DFT results

formula & space group & theory & computed DD-RSH-CAM minimum direct gap minus fundamental gap [eV] \\
\hline
Bi3As5O12 & P1 & DD-RSH-CAM with spin-orbit coupling & 0.24 \\
SrPtO3 & Cmcm & DD-RSH-CAM with spin-orbit coupling & 0.02 \\
Na2B4O7 & I4_1cd & DD-RSH-CAM & 0.00 \\
TiNbO3N & P2_1 & DD-RSH-CAM with spin-orbit coupling & 0.15 \\
NaSbTe2 & Fd-3m & DD-RSH-CAM with spin-orbit coupling & 0.15 \\
MgGaAlO4 & Imma & DD-RSH-CAM with spin-orbit coupling & 0.00 \\
MgSn(PO4)2 & C2/m & DD-RSH-CAM with spin-orbit coupling & 0.07 \\
B4O5N3H7 & P2_1 & DD-RSH-CAM & 0.00 \\
NaVO3 & Cc & DD-RSH-CAM & 0.00 \\
BeSiAsP & Pmm2 & DD-RSH-CAM with spin-orbit coupling & 0.17 \\
HgIn2Se4 & P-42m & DD-RSH-CAM with spin-orbit coupling & 0.00 \\
Mg2TaN3 & Cmc2_1 & DD-RSH-CAM with spin-orbit coupling & 0.17 \\
ZrSiO4 & I41/amd & DD-RSH-CAM with spin-orbit coupling & 0.32 \\
3C-SiC & - & DD-RSH-CAM & 3.50 \\
zinc-blende ZnTe & - & DD-RSH-CAM with spin-orbit coupling & 0.00 \\
ordered CsRbTe1.5S1.5 & P1 & DD-RSH-CAM with spin-orbit coupling & 0.07 \\